{"formula": "Fm-3m Ar(110) on F-43m BeSe(110)", "xc": "r2SCAN+rVV10 with HSE06 band edges", "valence band offset of the film with respect to the substrate [eV]": -4.72, "conduction band offset of the film with respect to the substrate [eV]": 2.35}
{"formula": "film of SnO2(100) on SnS2(0001)", "xc": "r2SCAN+rVV10 with HSE06 band edges", "valence band offset of the film with respect to the substrate [eV]": -1.57, "conduction band offset of the film with respect to the substrate [eV]": -0.996}
{"formula": "film of Cu2ZnSiS4(010) on InGaSb2(100) [zincblende (110)]", "xc": "r2SCAN+rVV10 with HSE06 band edges", "valence band offset of the film with respect to the substrate [eV]": -1.23, "conduction band offset of the film with respect to the substrate [eV]": 1.36}
{"formula": "film of GdScO3(110) on Si2N2O(100)", "xc": "r2SCAN+rVV10 with HSE06 band edges", "remark": "4f levels left out", "valence band offset of the film with respect to the substrate [eV]": 0.0834, "conduction band offset of the film with respect to the substrate [eV]": -0.285}
{"formula": "film of MgCl2(0001) on InI(001)", "xc": "r2SCAN+rVV10 with HSE06 band edges", "valence band offset of the film with respect to the substrate [eV]": -4.12, "conduction band offset of the film with respect to the substrate [eV]": 1.46}
{"formula": "film of AlF3(01-12) on BaTiF6(01-12), fit 2", "xc": "r2SCAN+rVV10 with HSE06 band edges", "valence band offset of the film with respect to the substrate [eV]": -1.06, "conduction band offset of the film with respect to the substrate [eV]": 3.05}
{"formula": "film of KF(100) on cubic ZrO2(111)", "xc": "r2SCAN+rVV10 with HSE06 band edges", "valence band offset of the film with respect to the substrate [eV]": -1.27, "conduction band offset of the film with respect to the substrate [eV]": 2.14}
{"formula": "film of BeF2(10-11) on KrF2(211)", "xc": "r2SCAN+rVV10 with HSE06 band edges", "valence band offset of the film with respect to the substrate [eV]": -1.28, "conduction band offset of the film with respect to the substrate [eV]": 5.14}